Computed values

amorphous Si₄₀O₇₀ (SiOₓ, x = 1.75), reaction Si-Si + HF → Si-F + H-Si of one molecule with one Si-Si bond, at one 2.35 Å bond picked for a low product, with the attacked Si bonded to 3 O and 1 Si, and the leaving Si to 3 O and 1 Si at angles of 106°, 111° and 113° to the bond; rev-vdW-DF2 on r2SCAN+rVV10 geometries (remark: the same calculation in r2SCAN+rVV10 missed its lab check on reaction energies; the glass is a bond-switching model); ΔE_rxn (vs. free molecule + empty glass, negative = favourable) -1.62 eV
the reaction Ru(C2H5)* → Ru(CH3CH)* + H* on Ru(10-11); optB88-vdW//rev-vdW-DF2 (remark: this method puts whole depositions too far uphill); reaction energy with each species adsorbed separately 0.02 eV
NCCHO(a) → CHCN(a) + O(a) on the Cu(111) facet; optB88-vdW//rev-vdW-DF2 (remark: not checked against measurements); reaction energy with each species adsorbed separately 0.05 eV
AlH₃I* + Cu* → AlH₂I* + CuH* on Al-terminated θ-CuAl₂(001); rev-vdW-DF2 (remark: this method puts whole depositions too far uphill; the surface itself rearranges); reaction energy with each species adsorbed separately 0.08 eV